Computed values

compound & space group & system & theory & remark & surface energy [J/m2] \\
\hline
InN & F-43m & (110) surface, 8.9 Å film & revTPSS & doubtful: it includes the strain energy of another functional's geometry & 1.36 \\
Sc2AlN3 & I4/mmm & (110) surface, 6.6 Å film & MACE-MPA-0 (machine-learned potential) & - & 0.99 \\